aluminum nitride, diffusion of the Mg_Al-V_Al complex, net charge -4; HSE (remark: The guest and the vacancy have formal charges of one sign, so they may repel, and be kept together only by the definition; this method missed its lab check); migration energy barrier E_m within the (0 0 1) plane 2.39 eV
4H-silicon carbide, B_i diffusion, triply positive; RPA+ on r2SCAN's orbitals (remark: this method missed its lab check); migration energy barrier E_m within the (0 0 1) plane 1.43 eV
indium phosphide, Ti_i diffusion, net charge +4; CCSD(T) embedded in RPA+; migration energy E_m for 3D transport 2.33 eV
C, O migration by the interstitial mechanism, diamond-cubic, charge 0; HSE; migration energy E_m for 3D transport 3.16 eV